DFT results

| compound | space group | system | theory | remark | result |
|---|---|---|---|---|---|
| hexagonal germania | - | hafnium–phosphorus complex (Hf_Ge–P_Ge), charge +1, atom: Hf with 4 O at 1.92 to 2.01 Å, part of the defect | r2SCAN | - | ground-state partial charge on hafnium from Bader analysis 2.60 e |
| amorphous HfO2 surface at a coverage of 6.7 F atoms per nm² | - | surface Hf atom (bonded to 4 O and 2 F, and to F of the adsorbate; 3.4 Å below the adsorbate-free surface's top heavy atom) beside intact adsorbed WF6, surface coverage 0.84 nm⁻² | r2SCAN on r2SCAN+rVV10 geometries | one small patch, and a learned potential made the glass; the surface is metastable, as it has a lower form; a bond of the surface opens | Bader effective charge of hafnium in the ground state 2.72 e; Bader charge on Hf in the core-hole state, including the charge of the hole 2.90 e |
| HfSiO4 | I41/amd | F on O's site next to a vacancy of Hf, charge -3, atom: Hf with 7 O at 1.96 to 2.33 Å and 1 F at 2.40 Å, 2.4 Å from the defect | r2SCAN | - | ground-state partial charge on hafnium from Bader analysis 2.72 e; shift in the QTAIM atomic charge of Hf from its value in the defect-free crystal -0.02 e |